First-principles data

Q: What does r2SCAN shifted to the HSE06 gap give for TlGeClF6 in P1?
A: The refractive index at long wavelengths is 1.74, the electronic permittivity is 3.03, the refractive index at 589 nm is 1.81, the birefringence at long wavelengths is 0.287, the birefringence at 589 nm is 0.357 and the Abbe number is 13.

Q: What does r2SCAN shifted to the HSE06 gap give for Sr4Ta2O9 (strontium tantalum oxide) in P6_3/m?
A: The refractive index at long wavelengths is 1.86, the electronic permittivity is 3.46, the refractive index at 589 nm is 1.89, the birefringence at long wavelengths is 0.078, the birefringence at 589 nm is 0.084 and the Abbe number is 42.

Task: estimate the r2SCAN+rVV10 shifted to the HSE06 gap result for Gd2TeSe2 in Immm.
Answer: refractive index at long wavelengths 2.62, electronic permittivity 6.88, refractive index at 589 nm 2.97, birefringence at long wavelengths 0.184, birefringence at 589 nm 0.327 and onset of direct absorption at 1 per μm 2.46 eV

Q: What does r2SCAN+rVV10 shifted to the HSE06 gap give for Sr11InP9 (strontium indium phosphide) in Iba2?
A: The refractive index at long wavelengths is 2.86, the electronic permittivity is 8.16, the refractive index at 589 nm is 3.56, the birefringence at long wavelengths is 0.047, the birefringence at 589 nm is 0.168 and the onset of direct absorption at 1 per μm is 2.13 eV.

Q: What does r2SCAN+rVV10 shifted to the HSE06 gap give for YAuTe2 (yttrium gold telluride) in Cm?
A: The refractive index at long wavelengths is 3.29, the electronic permittivity is 10.8, the refractive index at 589 nm is 3.77, the birefringence at long wavelengths is 0.184, the birefringence at 589 nm is 0.492 and the onset of direct absorption at 1 per μm is 0.90 eV.

Task: estimate the r2SCAN shifted to the HSE06 gap result for Rb2UPuO6 (rubidium uranium plutonium oxide) in Fm-3m.
Answer: refractive index at long wavelengths 2.07, electronic permittivity 4.30, refractive index at 589 nm 2.14, Abbe number 19, onset of direct absorption at 1 per μm 3.36 eV and computed onset above band gap 0.50 eV

Task: estimate the r2SCAN+rVV10 shifted to the HSE06 gap result for C12H7Br3O in P-1.
Answer: refractive index at long wavelengths 1.83, electronic permittivity 3.35, refractive index at 589 nm 1.88, birefringence at long wavelengths 0.265, birefringence at 589 nm 0.294 and Abbe number 24

Q: What does r2SCAN shifted to the HSE06 gap give for CoSc7Cl12 (cobalt scandium chloride) in R-3?
A: The refractive index at long wavelengths is 2.75, the electronic permittivity is 7.54, the refractive index at 589 nm is 1.98, the birefringence at long wavelengths is 0.701, the birefringence at 589 nm is 0.116 and the onset of direct absorption at 1 per μm is 0.68 eV.

Task: estimate the r2SCAN+rVV10 shifted to the HSE06 gap result for CdSrGeSe4 in Ama2.
Answer: refractive index at long wavelengths 2.47, electronic permittivity 6.10, refractive index at 589 nm 2.65, birefringence at long wavelengths 0.196, birefringence at 589 nm 0.250 and onset of direct absorption at 1 per μm 3.04 eV

Task: estimate the r2SCAN+rVV10 shifted to the HSE06 gap result for PbNa2GeCl6 in R3.
Answer: refractive index at long wavelengths 1.90, electronic permittivity 3.60, refractive index at 589 nm 1.96, birefringence at long wavelengths 0.006, birefringence at 589 nm 0.008 and Abbe number 20

Task: estimate the r2SCAN+rVV10 shifted to the HSE06 gap result for C11H18Cl3N2NbO2 in P-1.
Answer: refractive index at long wavelengths 1.82, electronic permittivity 3.30, refractive index at 589 nm 1.89, birefringence at long wavelengths 0.344, birefringence at 589 nm 0.437 and onset of direct absorption at 1 per μm 3.65 eV

Task: estimate the r2SCAN+rVV10 shifted to the HSE06 gap result for K4ScPu3Te8 (potassium scandium plutonium telluride) in R-3m.
Answer: refractive index at long wavelengths 2.52, electronic permittivity 6.35, refractive index at 589 nm 2.89, birefringence at long wavelengths 0.295, birefringence at 589 nm 0.599 and onset of direct absorption at 1 per μm 1.75 eV